Computed values

## Heusler Co2MnGa [Fm-3m, cubic], (110)-oriented surface
r2SCAN meta-GGA results
work function φ: 4.71 eV

## Y2ScN3 [P-3m1]
r2SCAN meta-GGA results
average sound velocity v_m: 5.50 km/s
maximum sound velocity over all directions: 8.32 km/s
lowest elastic wave velocity along any direction: 4.76 km/s
polycrystalline acoustic impedance: 44.1 MRayl
amorphous limit of the lattice thermal conductivity at 300 K from the Cahill model: 1.35 W/(m K)